DFT results

Compound & Space group & System & Functional & Remark & Result \\
\hline
Ba$_{3}$Sc$_{2}$ZrO$_{9}$ & P$\bar{3}$m1 & - & DFT (LDA) & - & density of electronic states g(E) within roughly 0.4 eV on either side of the Fermi level 0.812 states/eV per atom \\
TiWPtCu & Pmmm & - & r2SCAN+rVV10 & - & density of electronic states g(E) within roughly 0.2 eV on either side of the Fermi level 0.688 states/eV per atom; average band velocity magnitude at E$_{F}$ 4.372 10⁵ m/s \\
PbSnSeTe & Amm2 & +2% biaxial strain in the (010) plane, other dimensions held & mTASK & - & calculated min. direct gap 1.106 eV \\
Zr$_{4}$BN$_{3}$ & Pm$\bar{3}$m & - & mBEEF & - & atomic volume 12 Å³ per atom \\
Sr$_{3}$Sc$_{4}$O$_{9}$ & R$\bar{3}$m & - & rigid-ion Morse (force field) & - & atomic volume 14 Å³ per atom \\
SrMgAgSn2 & I-4m2 & -1.5% uniaxial strain along [001] & DFT-HSE06 & without LO-TO splitting & maximum zone-center phonon frequency (no LO-TO splitting) 237 1/cm \\
CuAgIn$_{4}$Sn$_{4}$ & Amm2 & - & DFT (LDA) & doubtful: it includes the strain energy of another functional's geometry & formation enthalpy 0.1 eV/atom \\
CaMgVI$_{6}$ & P312 & -1% biaxial strain in the (0001) plane & HSE06+D3 & - & net magnetic moment μ 0.3 μ_B/atom \\
cubic Laves phase TiCo$_{2}$ & - & - & DFT-HSE06 & without LO-TO splitting & maximum zone-center phonon frequency (no LO-TO splitting) 388 1/cm \\
Ga3Al5As8 & P3m1 & - & DFT-r2SCAN & without LO-TO splitting & maximum zone-center phonon frequency (no LO-TO splitting) 388 1/cm \\
Mg2PdNi & P4/mmm & - & rMS-RPBEl & - & atomic volume 15 Å³ per atom \\
Mg$_{2}$HgZn$_{2}$Te$_{5}$ & R3m & at 0.5 GPa & DFT-r2SCAN & without LO-TO splitting & maximum zone-center phonon frequency (no LO-TO splitting) 288 1/cm \\
BaS$_{3}$ & P$\bar{4}$2$_{1}$m & +1% biaxial strain in the (001) plane & DFT-r2SCAN & - & energy difference ΔE with respect to the unstrained lattice 1.152 meV per atom; average in-plane stress (σ$_{xx}$ + σ$_{yy}$)/2 (tensile > 0) 0.826 GPa \\
CePdBi & P6$_{3}$/mmc & on the lattice of CePdSb & DFT-HSE06 & - & calculated band gap 0.0 eV \\
BeGeSb$_{2}$ & I$\bar{4}$2d & - & DFT-r2SCAN & - & lowest Γ-point phonon frequency excluding acoustic modes (imaginary reported as negative) 72.79 1/cm; Tr(κ$_{L}$)/3 at 300 K 36.85 W m-1 K-1; κ$_{L}$ perpendicular to c at 300 K 36.69 W m-1 K-1; average lattice thermal conductivity of the isotopically pure crystal at 300 K 38.94 W m-1 K-1 \\
GeSb2Te4 & R3m & +2% biaxial strain in the (0001) plane, other dimensions held & r2SCAN+rVV10 & - & calculated band gap 0.3 eV \\